DFT results

Q: What does r2SCAN+U+rVV10 give for MoF4 [P1]?
A: The elastic constant (C24) is 3.4 GPa, the elastic constant (C25) is -0.1 GPa, the elastic constant (C26) is -1.1 GPa, the elastic constant (C34) is 0.0 GPa, the elastic constant (C35) is -2.4 GPa and the elastic constant (C36) is 0.0 GPa.

Task: estimate the r2SCAN result for HfTi2Co4As4 [Pm, no. 6].
Answer: plasma frequency 1.08 eV, rms Fermi velocity 1.29 ×10⁵ m/s, resistivity times mean free path 59.2 ×10⁻¹⁶ Ω m², lowest plasma frequency 0.80 eV, highest plasma frequency 1.28 eV and resistivity times mean free path along best axis 46.0 ×10⁻¹⁶ Ω m²

Task: estimate the r2SCAN result for VMoRu [P4/nmm, no. 129].
Answer: field gradient Vzz (V) 0.31 ×10²¹ V/m², field gradient's asymmetry (V) 0.00, quadrupole coupling size (V) 0.392 MHz, highest NQR line (V) 0.084 MHz, field gradient Vzz (Mo) 3.46 ×10²¹ V/m² and field gradient's asymmetry (Mo) 0.00

Q: What does r2SCAN give for Sr4AlNbO8 [P21/c, no. 14]?
A: The bulk over shear modulus is 1.98, the longitudinal sound speed is 5.80 km/s, the transverse sound speed is 3.18 km/s, the mean sound speed is 3.55 km/s, the Debye temperature is 433 K and the minimum lattice thermal conductivity is 1.1 W/(m K).